{"formula": "Mg2AsI", "sg": "R3m, #160", "xc": "r2SCAN", "crystal density [g/cm³]": 3.799, "average distance from each atom to its closest neighbor [Å]": 2.738, "unit-cell edge length a [Å]": 4.107, "c-axis lattice parameter [Å]": 22.48, "average distance from the Mg site to its 3 nearest neighbors [Å]": 2.671}